DFT results

TiPtNi₂Si₄ (titanium platinum nickel silicide) in No. 6 (-0.8% (001) biaxial strain) was studied in DFT (PBE), where its volume equals 13.9 Å³ per atom.
Si₄GeC₂Sn in No. 6 (+1.5% (100) biaxial strain) was studied in optB88-vdW, where its density of states within about 0.2 eV of the Fermi level equals 0.166 states/eV per atom, its energy relative to the unstrained cell equals 4.867 meV/atom and its mean in-plane stress, positive in tension equals 3.012 GPa.